Simulation summary

Crystal, Symmetry, System, Theory, Remark, Result
IrAl, Pm-3m, "free-standing 1.12 nm thick (111) film, 13 atomic layers, both faces Al-terminated, 300 K, current along [10-1]", DFT-r2SCAN, not checked against measurements, G_ball/W 7.62 G₀/nm; specific ballistic conductance G_b/A 0.526 ×10¹⁵ S/m²; per-area ballistic conductance ratio (G/A)/(G/A)_bulk 1.72; σ/σ_bulk (same constant τ) 1.33
metallic silver (Ag), Fm-3m, "free-standing 0.47 nm thick (111) film, 2 atomic layers thick, [1-21] transport direction, T = 300 K", DFT-r2SCAN, not checked against measurements, ballistic conductance per unit width for a Fermi level shift of -0.2 eV 5.36 G₀/nm; ballistic conductance per unit width for a Fermi level shift of -0.1 eV 5.59 G₀/nm; ballistic conductance per unit width for a Fermi level shift of +0.1 eV 5.77 G₀/nm; ballistic conductance per unit width for a Fermi level shift of +0.2 eV 5.69 G₀/nm